Compound & Symmetry & System & Theory & Result \\
\hline
FeCo$_3$Pd$_2$(10$\bar{1}$0) & P$\bar{3}$m1, no. 164 & 4.5 Å thick layer & PBEsol+DMFT & largest lasting moment of a d shell in the paramagnet 2.604 μB; largest instantaneous moment of a d shell 2.819 μB \\
CuAlSeS & Cc, no. 9 & - & MS2 & hole mass (harmonic mean over directions) 0.625 m_e \\
Fr$_3$IrF$_6$ & Fm$\bar{3}$m, no. 225 & v$_{F}$ (q = 0) defect, simulation box of 30 atoms & RS-DDH & computed gap between filled and empty levels 4.303 eV; net spin moment of the cell 1 μB \\
Ba2CaTeO6 & Fm-3m & (110) surface, 11.8 Å film & HISS+SOC & computed band gap 4.52 eV \\